Simulation summary

formula	space group	system	method	E_vac − E_F [eV]
tetragonal Ag₃Y₂	I4/mmm	(105) surface	r²SCAN	3.52
cubic TlEr₃N	Pm3̄m	(211) surface	r²SCAN	2.95
monoclinic Ti₂Sc₂N₃	C2/m	(201) surface	r²SCAN	3.41
orthorhombic In₄NiSr	Cmcm	(150) surface, ISPIN = 1	r²SCAN	3.65
orthorhombic Ni₃Co₂Th	Cmmm	(100) surface	r²SCAN	3.77
NaSc2S3	P-3m1	(10-13) surface	r²SCAN	2.73
tetragonal Ta₃B₂	P4/mbm	(100) surface	r²SCAN	4.15
monoclinic Sn₄Au₂Pt	C2/m	(100) surface	r²SCAN+rVV10	4.46
hexagonal Sc₃P₂Te	P6₃/mmc	(0001) surface	r²SCAN	4.77
tetragonal BiNbTi₂	P4₂/mmc	(210) surface	r²SCAN	3.90
orthorhombic Al₂CdAu₅	Immm	(100) surface	r²SCAN	4.42
LiSn2Te3	P-3m1	(01-13) surface	r²SCAN+rVV10	4.64
orthorhombic Ni₂Co₂MgY	Imm2	(110) surface	r²SCAN	3.98
Y6C2N	C2/m	(10-1) surface	r²SCAN	3.51
cubic SnAgCu₄	F4̄3m	(100) surface	r²SCAN	4.38
orthorhombic Zn₂Ca	Imma	(011) surface	r²SCAN	2.76
monoclinic GaY₃S₂	C2/m	(101̄) surface	r²SCAN	3.35
C15 ZrFe2	Fd-3m	(210) surface	r²SCAN	3.64
hexagonal BeNi₃Sc₂	P6₃/mmc	(112̄2) surface, ISPIN = 1	r²SCAN	3.74
alpha-pentatantalum trisilicide	-	(101) surface	r²SCAN	4.14
orthorhombic Sn₃Pd₂La₃	Cmcm	(170) surface	r²SCAN	3.01
delta-AuSn	P63/mmc	(10-11) surface	r²SCAN	4.52
tetragonal Pt₇YSi₂	I4/mmm	(114) surface	r²SCAN+rVV10	4.84
monoclinic Ru₃Ba₂O₁₀	C2/m	(110) surface	r²SCAN	5.78